DFT results

r²SCAN predicts that B₂O₆RbTa (space group R3̄, no. 148) has a mass density of 4.84 g/cm³, an energy above the convex hull of competing phases of 11 meV atom⁻¹ and a cohesive energy of 6.55 eV atom⁻¹.
r²SCAN predicts that half-Heusler GePdZr has a mass density of 7.78 g/cm³, an energy above the convex hull of competing phases of 98 meV atom⁻¹ and a cohesive energy of 5.41 eV atom⁻¹.